Simulation summary

We ran transition-state theory with Eckart tunneling on ωB97M-V//ωB97X-D3(BJ) on the gas-phase abstraction CrO2Cl2 + SiH3 → CrO2Cl + SiH3Cl (remark: not checked against measurements; overstated, as the saddle lies below the reactants) and found that its log10 rate constant (cm3 molecule-1 s-1, 100 °C, high-P limit) is -12.2, its log10 rate constant (cm3 molecule-1 s-1, 200 °C, high-P limit) is -12.3, its log10 rate constant (cm3 molecule-1 s-1, 300 °C, high-P limit) is -12.4 and its log10 rate constant (cm3 molecule-1 s-1, 400 °C, high-P limit) is -12.4.
When the protolytic elimination of CH4 from Al(CH3)(OH)Cl + H2O to form Al(OH)2Cl in the gas phase is calculated with transition-state theory with Eckart tunneling on ωB97M-V//ωB97X-D3(BJ) (remark: this method missed its lab check on rates), the log10 rate constant (cm3 molecule-1 s-1, 100 °C, high-P limit) is -13.5, the log10 rate constant (cm3 molecule-1 s-1, 200 °C, high-P limit) is -13.5, the log10 rate constant (cm3 molecule-1 s-1, 300 °C, high-P limit) is -13.5 and the log10 rate constant (cm3 molecule-1 s-1, 400 °C, high-P limit) is -13.4.